Computed values

According to HSE06, CuZnGa$_2$Al(NH$_3$)Se$_5$S (space group Pmn2$_1$, No. 31) has a HSE06 band gap of the free-standing monolayer of 0.96 eV.

According to the single-layer tool (HSE06, on r2SCAN+rVV10's structure), AlSi6C6NH (space group P-3m1) (orbitals: Al C H N Si) has a HSE06 band gap of the free-standing monolayer of 0.95 eV.

At the the single-layer tool (HSE06, on r2SCAN+rVV10's structure) level, Pb2Bi2O4Te (space group I4/mmm) (orbitals: Bi O Pb Te) shows a HSE06 band gap of the free-standing monolayer of 0.75 eV.

At the the single-layer tool (HSE06, on r2SCAN+rVV10's structure) level, 2H-MoS2 (space group P63/mmc) shows a HSE06 band gap of the free-standing monolayer of 2.15 eV.

According to the single-layer tool (HSE06, on r2SCAN+rVV10's structure), P$_{15}$S$_2$ (space group Pc, No. 7) has a HSE06 band gap of the free-standing monolayer of 1.83 eV.

At the HSE06 level, PbHfN2 (space group P-3m1) shows a HSE06 band gap of the free-standing monolayer of 1.75 eV.

At the HSE06 level, PbBi$_2$O$_4$ (space group P1, No. 1) shows a HSE06 band gap of the free-standing monolayer of 2.67 eV.